DFT results

Na2AgAsO4 in I-4 / DSH / calculated band-gap energy 4.82 eV